## CH6N8O5 (P2_1/m)
r2SCAN+rVV10 results
hole mass along the b-axis: 11 mₑ
hole effective mass at 14° from [101]: 45 mₑ

## HgMnI2 (R-3m)
r2SCAN+U+rVV10 results
effective mass of holes in the a–b plane: 1.6 mₑ
hole effective mass along the c axis: 1.7 mₑ

## Na6Po2O (P-3m1)
r2SCAN meta-GGA results
effective mass of holes in the a–b plane: 1.1 mₑ
hole effective mass along the c axis: 1.2 mₑ

## KNa2InF6 (R3)
r2SCAN meta-GGA results
effective mass of holes in the a–b plane: 36 mₑ

## KCrO3Cl (P2_1/c)
r2SCAN meta-GGA results
hole effective mass along the c axis: 3.8 mₑ
hole mass along the b-axis: 25 mₑ

## LiAgF4 (C2/m)
r2SCAN meta-GGA results
hole mass 5° off the c-axis: 1.3 mₑ
hole mass along the b-axis: 5.9 mₑ
valence-band hole effective mass at an angle of 5° to the reciprocal axis a*: 22 mₑ

## YNbO4 (P2/c)
r2SCAN meta-GGA results
hole effective mass at 14° from [10−1]: 1.3 mₑ
hole effective mass at 17° from [101]: 3.1 mₑ
hole mass along the b-axis: 3.5 mₑ

## Cd(VO)2(PO4)2 (Fdd2)
r2SCAN+U results
hole effective mass along the c axis: 3.6 mₑ
hole effective mass along a: 11 mₑ
hole mass along the b-axis: 17 mₑ

## C8H6N2O2 (P-1)
r2SCAN+rVV10 results
hole effective mass at 8° from the a axis: 2.5 mₑ
hole mass mh at 4° off the b-axis: 5.1 mₑ
mh at 4° to the (001) plane normal: 26 mₑ

## C10H13NO5 (P-1)
r2SCAN+rVV10 results
hole mass mh at 7° off the b-axis: 1.6 mₑ
hole effective mass at 12° from the a axis: 3.0 mₑ

## C22H38F6MnN8O4P (P-1)
r2SCAN+rVV10 results
hole effective mass at 3° from the a axis: 16 mₑ

## Ga2SeS2 (Imm2)
r2SCAN meta-GGA results
hole effective mass along a: 0.33 mₑ
hole mass along the b-axis: 3.3 mₑ
hole effective mass along the c axis: 3.4 mₑ

## BaB2O4 (Imma)
r2SCAN meta-GGA results
hole effective mass along a: 1.0 mₑ
hole effective mass along the c axis: 4.6 mₑ
hole mass along the b-axis: 7.7 mₑ

## TlCaMnCl6 (P-3)
r2SCAN+U+rVV10 results
effective mass of holes in the a–b plane: 3.7 mₑ
hole effective mass along the c axis: 4.5 mₑ

## NaAcBe2H8 (P-3)
r2SCAN meta-GGA results
effective mass of holes in the a–b plane: 1.4 mₑ
hole effective mass along the c axis: 8.4 mₑ

## VF4 (C2/m)
r2SCAN+U+rVV10 results
hole mass along the b-axis: 2.8 mₑ

## RhSbO4 (I41md)
r2SCAN meta-GGA results
effective mass of holes in the a–b plane: 3.0 mₑ
hole effective mass along the c axis: 4.9 mₑ

## CrTiVO6 (P4_2nm)
r2SCAN+U results
effective mass of holes in the a–b plane: 1.8 mₑ
hole effective mass along the c axis: 4.5 mₑ

## MgMnN2 (R-3m)
r2SCAN meta-GGA results
effective mass of holes in the a–b plane: 0.95 mₑ
hole effective mass along the c axis: 2.3 mₑ

## PdAu2F6 (P-1)
r2SCAN+rVV10 results
hole effective mass at 5° from [110]: 3.9 mₑ
hole effective mass at 11° from [10−1]: 9.6 mₑ
hole effective mass at 21° from [1−11]: 22 mₑ

## CaAg2SnS4 (I-42m)
r2SCAN+rVV10 results
effective mass of holes in the a–b plane: 1.1 mₑ
hole effective mass along the c axis: 0.82 mₑ

## Ge3Te2Se (P-3m1)
r2SCAN+rVV10 results
effective mass of holes in the a–b plane: 0.025 mₑ
hole effective mass along the c axis: 0.026 mₑ

## Eu6PoO12 (R-3)
r2SCAN meta-GGA results
effective mass of holes in the a–b plane: 13 mₑ
hole effective mass along the c axis: 2.2 mₑ

## PbCuNiF6 (P-31c)
r2SCAN+U results
hole effective mass along the c axis: 14 mₑ

## Na2GaTiCl6 (P1)
r2SCAN+U+rVV10 results
valence-band hole effective mass at an angle of 23° to the reciprocal axis a*: 1.4 mₑ
hole effective mass at 5° from [1−1−1]: 2.2 mₑ
hole effective mass at 17° from [01−1]: 5.6 mₑ

## CrTaO4 (P2/c)
r2SCAN+U results
hole effective mass along [101]: 3.8 mₑ
hole mass along the b-axis: 4.7 mₑ
hole effective mass at 4° from [10−1]: 9.7 mₑ

## FrNiNbO2F4 (C2)
r2SCAN+U results
hole effective mass along the c axis: 3.3 mₑ

## FrUBr6 (R-3m)
r2SCAN+U results
effective mass of holes in the a–b plane: 2.8 mₑ
hole effective mass along the c axis: 2.2 mₑ

## Cu2Al2Te3Se (C2)
r2SCAN+rVV10 results
mh at 22° to the (001) plane normal: 0.29 mₑ
hole mass along the b-axis: 0.66 mₑ
hole effective mass at 22° from the a axis: 1.7 mₑ

## Tl4Tb3TmS8 (R-3m)
r2SCAN+rVV10 results
effective mass of holes in the a–b plane: 0.60 mₑ
hole effective mass along the c axis: 0.20 mₑ

## Ti2Ni2GaBi (I-42d)
r2SCAN meta-GGA results
effective mass of holes in the a–b plane: 1.4 mₑ
hole effective mass along the c axis: 1.3 mₑ

## LiBeGaCl4 (P2_1/m)
r2SCAN+rVV10 results
mh at 12° to the (001) plane normal: 0.57 mₑ
hole effective mass at 12° from the a axis: 1.6 mₑ
hole mass along the b-axis: 1.8 mₑ